crystal  space group  system  functional  remark  result
LuScO2Cl2  P4mm, tetragonal  -  SevenNet-l3i5+D3(BJ) (machine-learned potential)  doubtful: it relaxed to a cell whose proportions differ from the given one's by over 8%  volume 15 Å3/atom
SnReS4  -  2D sheet  PBEsol  -  electronic DOS in a window of about ±0.2 eV centered on the Fermi energy 0.175 states/eV per atom